DFT results

| formula | symmetry | system | theory | remark | principal ¹⁷⁷Hf hyperfine value (smallest in size) [MHz] | principal ¹⁷⁷Hf hyperfine value (middle in size) [MHz] | principal ¹⁷⁷Hf hyperfine value (largest in size) [MHz] |
|---|---|---|---|---|---|---|---|
| monoclinic HfO2 | P21/c | Al_Hf-V_O, charge +2, spin 1/2, on the O site with 3 Hf at a mean 2.08 Å, about C1 symmetry, nucleus: Hf with 6 O at 2.02 to 2.18 Å, 2.13 Å from the atom with the most spin | HSE06 | the isotropic part lacks core polarization | -21.4 | -22.3 | -24.2 |